1. In6Rh5 [Immm, #71], (001) face, 20.3 Å thick layer: PET-MAD-S 1.6 (machine-learned potential) E_surf 1.18 J m⁻²
2. BaCaPt [P4/nmm], (100) surface, 7.1 Å film: r²SCAN+rVV10 E_surf 0.59 J m⁻²
3. Zr5HfN5 [C2/m, #12], (100) face, 14.5 Å thick layer: r²SCAN+SOC E_surf 2.89 J m⁻²
4. Pt2WGe3 [Pmc21, #26], (110) face, 10.1 Å thick layer: DFT-PBEsol E_surf 1.69 J m⁻²
5. Ta5Mo [C2/m], (100) surface, 9.8 Å film: hybrid DFT (HSE06) (remark: doubtful: it includes the strain energy of another functional's geometry) E_surf 2.68 J m⁻²
6. SnBa2Te3 [C2/c, #15], (001) face, 13.6 Å thick layer: r²SCAN+SOC (remark: doubtful: it includes the strain energy of another functional's geometry) E_surf 0.31 J m⁻²
7. K2UF6 [P-62m], (10-10) surface, 11.3 Å film: DFT-PBEsol E_surf 0.29 J m⁻²
8. Cr5V3 [P4/mmm, #123], (110) face, 10.1 Å thick layer: DFT-PBEsol E_surf 3.36 J m⁻²
9. MnCO3 [P2/c, #13], (001) face, 11.6 Å thick layer: DFT (r2SCAN) (remark: not the ground state) E_surf 0.50 J m⁻²
10. Hf5C4N [I4/m], (001) surface, 4.6 Å film: optPBE-vdW (remark: doubtful: it includes the strain energy of another functional's geometry) E_surf 2.04 J m⁻²
11. Y3PSb2 [I4/mmm, #139], (100) face, 10.5 Å thick layer: WC (remark: doubtful: it includes the strain energy of another functional's geometry) E_surf 1.25 J m⁻²
12. Cu13Pt2 [P-1, #2], (010) face, 10.7 Å thick layer: PET-OMAD-S (machine-learned potential) E_surf 2.05 J m⁻²
13. Sr2Mg6Zn3 [P-62m], (10-10) surface, 7.4 Å film: HSE12s (remark: doubtful: it includes the strain energy of another functional's geometry) E_surf 0.68 J m⁻²
14. TlCs2Cl5 [I4mm, #107], (100) face, 19.3 Å thick layer: r²SCAN+SOC (remark: doubtful: it includes the strain energy of another functional's geometry) E_surf 0.11 J m⁻²
15. Ni2Co3Ir [P3m1, #156], (11-20) face, 3.8 Å thick layer: DFT (LDA) (remark: doubtful: it includes the strain energy of another functional's geometry) E_surf 3.37 J m⁻²
16. NiZrSi [P63mc, #186], (11-20) face, 8.0 Å thick layer: DFT (LDA) (remark: doubtful: it includes the strain energy of another functional's geometry) E_surf 2.64 J m⁻²
17. La5BaSb6 [C2/m, #12], (010) face, 20.8 Å thick layer: HSEsol (remark: doubtful: it includes the strain energy of another functional's geometry) E_surf 0.93 J m⁻²
18. Mn4UP2 [P42/mnm, #136], (001) face, 7.1 Å thick layer: DFT (r2SCAN) (remark: doubtful: it includes the strain energy of another functional's geometry) E_surf 1.47 J m⁻²
19. Pb4SnSe5 [C2/m], (100) surface, 6.2 Å film: hybrid DFT (HSE06) E_surf 0.40 J m⁻²
20. FeRbO6I [P312, #149], (11-20) face, 10.1 Å thick layer: vdW-DF-cx (remark: doubtful: it includes the strain energy of another functional's geometry) E_surf 0.91 J m⁻²
21. GaCuPt2Sr [I-4m2, #119], (100) face, 4.2 Å thick layer: MS-PBEl (remark: doubtful: it includes the strain energy of another functional's geometry) E_surf 1.02 J m⁻²
22. SnPtRhSc [I-4m2, #119], (100) face, 8.4 Å thick layer: DFT (LDA) (remark: doubtful: it includes the strain energy of another functional's geometry) E_surf 1.72 J m⁻²
23. NiRbBr3 [P63/mmc, #194], (11-20) face, 14.5 Å thick layer: DFT-PBEsol (remark: not the ground state) E_surf 0.14 J m⁻²
24. BaSiSe3 [C2/m, #12], (001) face, 16.0 Å thick layer: PET-OMAD-S (machine-learned potential) E_surf 0.11 J m⁻²